Computed values

compound & space group & theory & result \\
\hline
Cs$_{2}$TlIF$_{2}$ & P4/mmm, #123 & r2SCAN+rVV10 & electron density of states mass 0.52 m_e; effective density of conduction states at 300 K 9.4e+18 per cm³; distance to the next conduction band 1.77 eV; hole mass 0.46 m_e; hole density of states mass 0.44 m_e; effective density of valence states at 300 K 7.3e+18 per cm³ \\
NaAlGe2O6 & C2/c & DFT (r2SCAN) & nearest neighbours (Ge–O) 1.72 Å; nearest neighbours (Al–O) 1.74 Å; nearest neighbours (Na–O) 2.26 Å \\
calcium magnesium tantalum nitride CaMg$_{3}$Ta$_{2}$N$_{6}$ & C2/m, #12 & DFT (r2SCAN) & hole mass (at 9° from [101]) 0.36 m_e; hole mass (at 23° from c) 1.6 m_e; hole mass (along b) 1.8 m_e \\
intermetallic BaYRh$_{4}$ & F$\bar{4}$3m, #216 & DFT (r2SCAN) & plasma frequency 4.33 eV; rms Fermi velocity 4.49 ×10⁵ m/s; resistivity times mean free path 12.6 ×10⁻¹⁶ Ω m² \\
Ti3Pd2Al3 & Immm & DFT (r2SCAN) & log moment slope with log volume 3.23; hydrostatic bulk modulus 131 GPa \\
LaAu10Bi & Pmmm & DFT (r2SCAN) & reflectance (450 nm) 49 %; reflectance (550 nm) 55 %; reflectance (633 nm) 59 %; reflectance (650 nm) 61 % \\
lithium yttrium plutonium sulfide Li$_{3}$YPu$_{2}$S$_{6}$ & C2/m, #12 & DFT (r2SCAN) & hole mass (along b) 46 m_e \\
Cu3GeS4 & I-42m & DFT (r2SCAN) & electrons per atom (filled shells, Cu 3d) 9.6; band centre from the Fermi level (filled shells, Cu 3d) -2.20 eV; electrons per atom (filled shells, Ge 4s) 1.3; band centre from the Fermi level (filled shells, Ge 4s) -10.50 eV; electrons per atom (filled shells, Ge 4p) 2.2; electrons per atom (filled shells, S 3p) 4.7 \\